Computed values

compound, system, theory, remark, result
"free-standing HfO2 slab (parent phase: polar orthorhombic Pca21, orientation: (001), cation layers: 6)", "polar c axis, 1×2 supercell, 1 OH⁻ adsorbed on the positive surface and as many H⁺ on the negative surface per 52 Å² cell", HSE06 on r2SCAN+rVV10 geometries, not checked against measurements; sensitive to the arrangement of H, "difference in vacuum energy level, positively poled face minus negatively poled face 0.80 eV"
"free-standing Hf0.5Zr0.5O2 slab (parent phase: polar orthorhombic Pca21, orientation: (001), cation layers: 6)", "P along c, Hf and Zr ordered on alternate planes, adsorption of 1 × (F⁻ on the positive side, H⁺ on the negative side) per 26 Å²", r2SCAN+rVV10, not checked against measurements; sensitive to the arrangement of H, "difference in vacuum energy level, positively poled face minus negatively poled face -0.02 eV"
"free-standing ZrO2 slab (parent phase: polar orthorhombic Pca21, orientation: (101), cation layers: 6)", "polarized along c, with OH⁻ and H⁺ bound to the positive and negative surfaces respectively, each at a coverage of 1 per 37 Å²", r2SCAN+rVV10, not checked against measurements; sensitive to the arrangement of H, "difference in vacuum energy level, positively poled face minus negatively poled face -0.01 eV; IE shift vs. bare film (from bulk Ev, avg. of both faces) -0.30 eV"